Task: estimate the PET-MAD-S 1.6 (machine-learned potential) result for Ta4SnC2S (space group P-6m2).
Answer: bulk elastic modulus 171 GPa

Task: estimate the HSE result for HfPd₆Al (space group Cmmm, orthorhombic) (Cmmm order).
Answer: calculated energy gap 0.00 eV

Q: What does HSE give for CaGa₂Se₂Te₂ (space group Cccm, orthorhombic) (+2.4% biaxial strain in the (001) plane)?
A: The electron effective mass is 0.35 m₀.

Task: estimate the PBEsol0 result for Pb₃SSe₂ (space group P3̄m1, trigonal) (-1.5% biaxial strain in the (0001) plane).
Answer: calculated smallest direct gap 1.141 eV